Calculated properties

Hf2 N2 Ti1 in Immm, (011) slab by r2SCAN -> WF 3.41 eV
tetragonal spinel Zn₂GeO₄, neutral O vacancy defect by r2SCAN -> total magnetic moment difference (cell with one vacancy minus perfect cell) 0.00 μB
Ca2ZnGa3 in Cm by r2SCAN -> mean energy for a set of vacant lattice sites 1.28 eV
In31 Mo1 S16 Sn16 in P2 by r2SCAN+rVV10 (remark: the magnetic order is undecided) -> total magnetic moment per atom 0.00 μ_B/atom
Ge1 Mn1 Rh1 in Ima2 by r2SCAN -> largest atom-resolved magnetic moment 3.93 μB, modulus of the electron spin polarization P(E_F) 36 %, ferromagnetic stabilization energy relative to the lowest competing magnetic order 51 meV per magnetic atom
Al1 Ga1 Sb2 in R3m by r2SCAN -> calculated lowest direct bandgap 0.66 eV
Bi7CoAl8(BO3)16 in C2 by HSE06 -> calculated E_gap 2.65 eV
S4 Sn3 in C2/m, H at an interstitial site by r2SCAN+rVV10, against HSE06's band edges -> H⁺ interstitial formation energy at the valence band edge 0.10 eV